Computed values

Formula	Space group	System	Theory	Remark	Result
bare RuAl(110)	-	ordered monolayer of the phosphonic acid C11H25O4P (R-PO(OH)2 → RPO3H* + ½ H2, R = 11-hydroxyundecyl), 3.99 molecules per nm², 1 per cell	rev-vdW-DF2	this kind of calculation missed its lab check; r2SCAN+rVV10's magnetism here may be an artefact	height of the monolayer's topmost atom above that of the uncoated surface, excluding hydrogen atoms 13.4 Å
α-quartz SiO2	P3221	C on Si's site next to interstitial K, charge 0, spin 1/2, about C1 symmetry	DD-PBE0 on HSE06 geometries	-	total spin population on the C atoms 0.69 electrons; total spin population on the K atoms 0.00 electrons; total spin population on the O atoms 0.29 electrons; total spin population on the Si atoms 0.02 electrons
Si–O bond cleavage in SiF₃-OSn(OH)₃ (tin silicate cluster model) by H₃PO₄ in aqueous solution	-	3 further explicit waters, etchant at 1 mol/L, associative path	r²SCAN-D4/SMD//B3LYP-D4	this method missed its lab check; includes the metal's uptake of water; the metal may hold too few waters; forms with a further bridge, which can be much lower, were left out	free energy of the pre-reaction complex with respect to the isolated reactants at 25 °C -61.7 kJ/mol; G(TS1) − G(separated reactants) for Si–O formation at 25 °C -26.9 kJ/mol; ΔG of the first intermediate (adduct) vs. separated reactants at 25 °C -56.0 kJ/mol; Gibbs free energy of TS2 (2 H transfers) relative to the separated reactants at 25 °C -33.1 kJ/mol; relative Gibbs energy of the adduct INT2 (25 °C, separated reactants as zero) -38.8 kJ/mol; G(TS3, Si-O forming) − G(separated reactants) at 25 °C -28.2 kJ/mol
reaction Ti(CH3)2(Cp)* → Ti(CH3)2* + (Cp)* on Si/Ti-terminated C54-TiSi2(131) (axes a < b < c)	-	-	optB88-vdW//rev-vdW-DF2	this method puts whole depositions too far uphill	reaction energy relative to isolated adsorbed species, without coadsorbate interactions -0.49 eV
gaseous SbEtCl2	-	name: dichloro(ethyl)antimony	binary-encounter-Bethe (BEB) theory on G0W0 levels//ωB97X-D3(BJ)	not checked against measurements	total electron-impact ionization cross section at 10 eV 0.0688 Å²; total electron-impact ionization cross section at 12 eV 0.608 Å²; total electron-impact ionization cross section at 15 eV 2.94 Å²; total electron-impact ionization cross section at 20 eV 7.26 Å²; total electron-impact ionization cross section at 30 eV 12.9 Å²; total electron-impact ionization cross section at 50 eV 17.0 Å²
a-In-Ga-O (cation ratio In:Ga = 1:5)	-	Ga atom (bonded to 5 O; 3.54 Å from the defect) at interstitial H (charge -1; as a hydroxyl; nearest metals Ga at 2.4 Å, Ga at 2.7 Å, In at 2.7 Å, Ga at 2.8 Å and In at 3.2 Å)	DFT (r2SCAN)	such values missed their lab check; a learned potential made the glass; it may ionize in a larger cell; metals trap two of the electrons, and in HSE06 such forms are almost never as stable as charge +1	quadrupole interaction constant C_Q of the ⁷¹Ga nucleus 8.2 MHz; EFG tensor asymmetry 0.55
threefold-coordinated Ga with a dangling bond, bonded to two As and one O, near the interface of Al₂O₃ on the cation-terminated In₀.₅Ga₀.₅As(001) surface	-	0.5 Å into the In0.5Ga0.5As from interface 2, the lower cation-terminated (001) face of In0.5Ga0.5As against Al2O3, total charge 0, reaction: Ga-F + H2O → Ga-OH + HF	RPBE	one path at one site in one model; an end point may not be fully relaxed; more than one step, with one saddle converged; the path dips below its end; not checked against measurements	back-reaction barrier, E_b,rev 0.57 eV
reaction of HF with Ge(OH)₃–OSiH₃ (model compound for oxidized SiGe) that cleaves the Ge–O linkage in aqueous solution	-	6 further explicit waters, etchant at 1 mol/L, associative path	ωB97M-V/SMD//B3LYP-D4	this method missed its lab check	free energy of the product complex with respect to the isolated reactants at 25 °C 23.4 kJ/mol
theta-Al₂O₃	C2/m	O vacancy, on the O site with 3 Al neighbours at a mean 1.79 Å, net spin 1 μB at charge +1 and 0 μB at charge 0, in a metastable form at charge +1	HSE06 + one-dimensional multiphonon theory	one charge is never the lowest (negative U); such values missed their lab check badly, and real capture can be far faster	direct MPE hole capture cross section at 300 K (initial charge 0) 2.7e-17 cm²; direct MPE hole capture cross section at 150 K (initial charge 0) 2.1e-17 cm²; direct MPE hole capture cross section at 450 K (initial charge 0) 4.6e-17 cm²; hole trapping coefficient at 300 K via direct multiphonon emission, trap charge state 0 prior to capture 1.2e-10 cm³/s; activation energy of the hole capture cross section near 300 K for charge state 0 0.02 eV
a-InGaZnO (In:Ga:Zn = 1:4:1)	-	Ga atom (with a share of the trapped electrons; neighbours O at 1.92 and 2.04 Å; nearest metal Zn at 2.68 Å; 2.22 Å from the defect) at an O vacancy holding one H (charge -1; as H on metal; the missing O was bonded to 1 In, 2 Ga and 1 Zn; nearest metals Zn at 2.1 Å, In at 2.2 Å, Ga at 2.2 Å, Ga at 2.8 Å and Zn at 3.1 Å)	DFT (r2SCAN)	a learned potential made the glass; it may ionize in a larger cell; metals trap two of the electrons, and in HSE06 such forms are almost never as stable as charge +1	sphere-projected s population difference for the same atom (defective minus defect-free) 0.36
a-Ga-Zn-O (cation ratio Ga:Zn = 2:1)	-	O atom (bonded to 2 Ga and 1 Zn; 3.89 Å from the defect) at interstitial H (charge +1; as a hydroxyl; nearest metals Ga at 2.4 Å, Ga at 2.6 Å, Zn at 2.6 Å, Ga at 2.6 Å and Zn at 3.2 Å)	HSE06 on r²SCAN geometries	such values missed their lab check; a learned potential made the glass	¹⁷O NMR quadrupolar coupling parameter C_Q 4.56 MHz
a-InGaZnO (In:Ga:Zn = 1:2:1)	-	In atom (with a share of the trapped electrons; neighbours O at 2.16, 2.28 and 2.52 Å; nearest metal Ga at 3.02 Å; 2.48 Å from the defect) at interstitial H (charge -1; as a hydroxyl; nearest metals In at 2.5 Å, Zn at 2.6 Å, In at 2.7 Å, In at 2.7 Å and Zn at 2.8 Å)	LAK on r²SCAN geometries	such values missed their lab check, which had only other elements; a learned potential made the glass; it may ionize in a larger cell; metals trap two of the electrons, and in HSE06 such forms are almost never as stable as charge +1; includes a lasting rearrangement of the glass; the sign means little, as η is near 1	¹¹⁵In NQCC (C_Q) -277 MHz; EFG tensor asymmetry 0.94